* PbAgLa2 [P4/mmm, tetragonal], 6 GPa: PET-OMAD-S (machine-learned potential) volume 25 Å³ per atom
* Ni4Fe8P5 [I4/m, tetragonal]: DFT (PBE) net moment 0.5 μB per atom
* BP [Fmm2]: r²SCAN+rVV10 energy relative to the P63/mmc structure 10.02 meV/atom
* Hf3C2N [C2/m, monoclinic], +2.25% biaxial strain parallel to (010): DFT (r2SCAN) volume 13 Å³ per atom
* barium orthogermanate [Pnma, orthorhombic], 6 GPa: HSEsol calculated band gap 6.2 eV
* WTiGe2 [Pmm2, orthorhombic]: WC volume 16 Å³ per atom
* Ga2ScYN4 [R3m, rhombohedral]: DFT (PBEsol) hole mass (harmonic mean over directions) 0.492 m_e
* HgCdBr4 [P-4m2, tetragonal], +2% biaxial (001) strain at constant perpendicular cell length: PBE+D3(BJ) mean distance to the nearest neighbour 2.661 Å, shortest distance from Hg to its first shell of neighbours 2.677 Å, longest distance from Hg to its first shell of neighbours 2.677 Å
* HgPt3 [Pm-3m, cubic], +1.6% biaxial (111) strain at constant perpendicular cell length: DFT-LDA density of states within about 0.2 eV of the Fermi level 0.971 states/eV per atom, mean Fermi velocity 3.938 10⁵ m/s, energy relative to the unstrained cell 13.03 meV/atom, mean in-plane stress, positive in tension 7.680 GPa
* V3HfC4 [C2/m, monoclinic]: GFN1-xTB (tight binding) shear modulus (Hill average) 106.3 GPa, Young's modulus (Hill average) 272.7 GPa, Poisson's ratio (Hill average) 0.283, longitudinal speed of sound in a polycrystal 6.450 km/s, transverse speed of sound in a polycrystal 3.549 km/s, elastic Debye temperature 559.4 K
* AlCo6Ir2Ta3 [Cm, monoclinic], 12 GPa: vdW-DF-C09 density of states within about 0.4 eV of the Fermi level 1.062 states/eV per atom
* ZnSnO2 [P4mm, tetragonal], 1 GPa: PBE+D3(BJ) lattice constant a 3.860 Å, lattice constant c 4.296 Å, density 5.604 g/cm³, mean distance to the nearest neighbour 2.066 Å, shortest distance from Sn to its first shell of neighbours 2.222 Å, longest distance from Sn to its first shell of neighbours 2.222 Å
* Hf2LaKO6 [Amm2, orthorhombic], under 8 GPa pressure, initially orthorhombic Amm2: DFT (PBEsol) lattice constant a 8.128 Å, lattice constant b 5.663 Å, lattice constant c 5.664 Å, density 8.039 g/cm³, mean distance to the nearest neighbour 2.163 Å, shortest distance from Hf to another atom 2.005 Å
* tungsten trisulfide [P4/nmm, tetragonal], 6 GPa: DFT-LDA volume 23 Å³ per atom
* NiAs-type molybdenum mononitride: DFT-LDA density of states within about 0.2 eV of the Fermi level 0.465 states/eV per atom, mean Fermi velocity 7.098 10⁵ m/s
* TiSi2O6 [C222, orthorhombic], 4 GPa: PW91 calculated band gap 4.4 eV